Calculations on Nb4AlC2 (Cmcm, #63) with phonons alone in r2SCAN, at 300 K yield an electron MFP at 300 K (r²SCAN, incl. SOC correction if any) of 4.8 nm and an electron-phonon resistivity ρe-ph at T = 300 K of 39.56 μΩ cm.